First-principles data

When polar orthorhombic (Pca21) ZrO2 with Ga on 6.25% of the cation sites and compensating vacancies on 1.56% of the O sites ((111) film at -1% biaxial strain, one quasi-random Zr30Ga2O63 cell, single domain, axis 1 the long one and 3 along the polarization as counted from fluorite) is calculated with GGA-PBEsol (remark: not checked against measurements; the polar phase is strongly distorted), the 31 component of the piezoelectric stress tensor e is -0.46 C/m2, the 32 component of the piezoelectric stress tensor e is -2.01 C/m2, the 15 component of the piezoelectric stress tensor e is -0.13 C/m2 and the 24 component of the piezoelectric stress tensor e is 1.28 C/m2.